Computed values

Task: estimate the r2SCAN+rVV10 result for pristine CoSi2(111) slab with Si-Co-Si trilayer termination after S adsorption at 3.6 per nm² (surface unit cell of 1.10 nm²) (remark: a rebuilt layer, which a real surface needn't reach; from a provisional projection).
Answer: pre-modification mean ICOHP of the back bonds to Co that survive, at surface Si that becomes bonded to 1 added S -2.43 eV and final-state average ICOHP of the unbroken back bonds to Co of surface Si atoms having 1 added S neighbours -2.03 eV